A sheet of Cu2SnCl6 (copper tin chloride) was studied in r2SCAN+D3(BJ)-ATM, where its ionization potential equals 6.03 eV.
The (100) surface of HfTiS4 (space group P21) (17.4 Å film) was studied in DFT (r2SCAN), where its ionization potential equals 6.30 eV.
The (001) facet of Ba5Sb4 (barium antimonide) (space group Cmce) (13.5 Å thick layer) was studied in hybrid DFT (HSE06), where its ionization potential equals 2.83 eV.
Within rVV10, a sheet of MoVPt2Se8 (space group P2) (2 layers) is found to have an ionization potential of 5.04 eV.
Within r2SCAN+rVV10, In5N2As2Sb(010) (space group Cm) (8.0 Å thick layer) is found to have an ionization potential of 4.99 eV.
Within DFT (PBEsol), the (001) surface of TlI3 (space group Pnma) (14.4 Å film) is found to have an ionization potential of 6.08 eV.
A sheet of CaOCl (space group C2/m) (1-layer-thick film) was studied in rVV10, where its ionization potential equals 7.51 eV.
The (100) facet of MgZn2Te3 (magnesium zinc telluride) (space group I-4m2) (6.5 Å thick layer) was studied in DFT-LDA, where its ionization potential equals 5.55 eV.
Within DFT (PBEsol), the (100) facet of InAl2As3 (indium aluminum arsenide) (space group Cmc21) (12.3 Å thick layer) is found to have an ionization potential of 5.38 eV.
Within HSEsol, Mg2CdSe2Te(100) (space group Cmc21) (6.5 Å thick layer) is found to have an ionization potential of 6.36 eV.
A sheet of BSe (space group Fmm2) (layer count 4) was studied in HSE06+D3, where its ionization potential equals 5.80 eV.
Within DFT (PBEsol), the (100) facet of Na4InBr5 (sodium indium bromide) (space group I4/m) (14.4 Å thick layer) is found to have an ionization potential of 4.10 eV.
Within TASK, As substituting for P in a sheet of GeP (1 in 18) (remark: doubtful) is found to have an ionization potential of 5.84 eV.
Within hybrid DFT (HSE06), the (110) surface of BeHgS2 (space group I-42d) (5.8 Å film) is found to have an ionization potential of 6.81 eV.
A sheet of ScTaS4 (scandium tantalum sulfide) (space group P2/m) (layer count 3) was studied in r2SCAN+D3(BJ), where its ionization potential equals 6.37 eV.
Within BEEF-vdW, MgCd2SSe2(100) (space group Cmc21) (18.9 Å thick layer) is found to have an ionization potential of 6.38 eV.
Within rVV10, a sheet of YBiO2I2 (space group P4mm) (layer count 2) (remark: doubtful) is found to have an ionization potential of 6.29 eV.
Within r2SCAN+rVV10, a sheet of La2GeI2 (space group P-3m1) (layer count 2) is found to have an ionization potential of 5.07 eV.
Within DFT (r2SCAN), the (100) surface of Ga5P2Sb3 (space group Imm2) (4.1 Å film) is found to have an ionization potential of 5.32 eV.
ordered Hg0.6Zn0.4Te(100) (space group Imm2) (8.9 Å thick layer) was studied in HSE12s, where its ionization potential equals 5.55 eV.
Within HISS, the (100) facet of Mg2HgZn2Te5 (magnesium mercury zinc telluride) (space group Imm2) (6.7 Å thick layer) is found to have an ionization potential of 6.07 eV.
Within DFT (PBEsol), a sheet of InSiTe3 is found to have an ionization potential of 5.21 eV.
Within MS-B86bl, a (100) film of Y2Ge3N4O3 (about 8 Å thick, orientation given in the ordered crystal's axes, with phosphorus in place of the outermost nitrogen) is found to have an ionization potential of 5.35 eV.
The (010) surface of MgCd3Te4 (space group Cm) (11.5 Å film) was studied in DFT (r2SCAN), where its ionization potential equals 5.74 eV.